| compound | symmetry | system | method | result |
|---|---|---|---|---|
| CdZnBi₄S₈ | I4̄ | - | GLLB-SC | orientationally averaged effective hole mass (harmonic average) 1.271 m_e |
| NiAs-type MoN | P63/mmc | (10-10) surface, 7.5 Å film | DFT (PBEsol) | average DOS within approximately ±0.2 eV of the Fermi level 0.870 states/eV per atom |
| ZnCd₅Se₆ | R3 | In-on-Cd substitution (InCd) (site 2 of 3), 1 out of 10 | SevenNet-0+D3(BJ) (machine-learned potential) | ΔE_sub 0.07 eV |
| TaWS4 | Cm | sheet, 2 layers | MS2 | WF 6.01 eV |
| rock-salt AgCl | Fm-3m | (001) surface, 16.8 Å film | DFT (PBE) | surface energy per unit area 0.13 J/m² |
| NiRu₂ | P3̄m1 | Co-on-Ru substitution (CoRu), Co doping level: 25% | DFT (PBEsol) | average DOS within approximately ±0.4 eV of the Fermi level 1.351 states/eV per atom; spin polarization ratio near the Fermi energy -10.85 %; net spin magnetic moment per cell 1.935 Bohr magnetons; largest local spin magnetic moment μ_spin 1.474 Bohr magnetons |
| ZnMnS₂ | P4/mmm | - | r2SCAN meta-GGA | magnetic moment per atom 1.23 Bohr magnetons per atom |
| InAlCTe | R3m | - | PET-MAD-S 1.6 (machine-learned potential) | mean atomic volume 22.5 Å3/atom |